First-principles data

Task: estimate the HISS result for a threefold-coordinated Si site (two Si neighbors, one O neighbor) with Cl added to its dangling bond near the Al2O3/Si(001) boundary (0.6 Å beneath the top (001) surface of Si in contact with Al2O3, interface 1) (remark: one site in one model; the site was built around H, so may be tight; a lower structure may be missing; not checked against measurements).
Answer: E_bind of Cl (isolated-atom reference, positive = stable against loss of the atom), same charge 0 with and without the atom 3.53 eV, binding energy relative to an isolated Cl atom with the Fermi level at the Si valence band maximum (positive = bound) 2.86 eV, binding energy relative to an isolated Cl atom with the Fermi level at Si midgap (positive = bound) 3.53 eV and chlorine binding energy referenced to the free atom for a Fermi level at the silicon conduction band edge (positive when bound) 3.40 eV

Q: What does RPBE//rev-vdW-DF2 give for the reaction NH3* + F* → NH2* + HF* on Si/Ti-terminated C54-TiSi2(131) (axes a < b < c) (remark: not checked against measurements)?
A: The ΔE_rxn (species adsorbed separately) is 1.66 eV.